Compound, Space group, System, Method, Density of states within about 0.2 eV of the Fermi energy [states/eV per atom]
Ag1 Ca2 Cu1 La2 Pd2, Cm, at a pressure of 1 GPa, HSE06, 0.560
Al1 La1 Mg1 Y1, P4mm, using the LaYAgAl cell parameters, BLYP, 0.874